Within HSE06, CdCu2GeSe2S2 (No. 111) (superlattice with a 2 + 2 repeat) is found to have an enthalpy of formation of -0.49 eV atom⁻¹. Within r²SCAN+D3(BJ)-ATM, RbCsH2Te2 (No. 11) (superlattice with a 2 + 2 repeat) is found to have a hole effective mass (harmonic mean over directions) of 0.806 m_0. Al2TiCd (No. 123) was studied in PBEsol+DMFT, where its long-time d-shell moment in the paramagnet (maximum over sites) equals 0.143 μ_B, its largest equal-time local magnetic moment of any d shell equals 1.689 μ_B and its ratio of the quasiparticle effective mass to the band mass equals 1.157. Within mBEEF, Pt2NdSiGe (No. 107) (superlattice with a 1 + 1 repeat) (remark: doubtful: the cell isn't fully relaxed) is found to have a net magnetic moment μ of 0.71 μB/atom. Within mTASK, NbTaBi2O8 (No. 3) (superlattice with a 1 + 1 repeat) is found to have a theoretical electronic band gap of 3.21 eV. Within PBEsol, ZrPdPtGe2 (I-4m2) is found to have a mean atomic volume of 16.8 Å3/atom. Within LDA, CoIr2MgC (No. 123) is found to have an enthalpy of formation of -0.07 eV atom⁻¹. Within r²SCAN-L, YNi2SiGe (P4/nmm) (1 + 1 superlattice) (remark: doubtful: it includes the strain energy of another functional's geometry) is found to have an enthalpy of formation of -0.74 eV atom⁻¹.